First-principles data

[PBEsol] KPO2H2 (space group C2/c), substitutional Ge impurity at the P site, on 1 of 4 sublattice sites: total magnetization of the cell = 1 μ_B, largest local magnetic moment (spin contribution) = 0.240 μ_B
[optB86b-vdW] KLa2TaO6 (space group C2/m), neutral vacancy on the K sublattice, 40 atoms per supercell: total magnetization of the cell = 0.997 μ_B, largest local magnetic moment (spin contribution) = 0.096 μ_B